Compound  Case  Method  Remark  ¹⁷O quadrupole coupling C_Q (eQV_zz/h) [MHz]  EFG asymmetry parameter η
InGaZnO₄ with an amorphous structure  O atom (neighbours Zn at 1.89 Å (which has 4 O), Zn at 1.90 Å (4 O), In at 2.08 Å (5 O); 3.85 Å from the defect) at an O vacancy holding one H (charge -1; as H on metal; the missing O was bonded to 3 In and 1 Ga; nearest metals Ga at 2.0 Å, Ga at 2.2 Å, In at 2.3 Å, In at 2.3 Å and In at 2.9 Å)  LAK on r2SCAN geometries  such values missed their lab check; a learned potential made the glass; metals trap two of the electrons, and in HSE06 such forms are almost never as stable as charge +1; includes a lasting rearrangement of the glass  5.28  0.39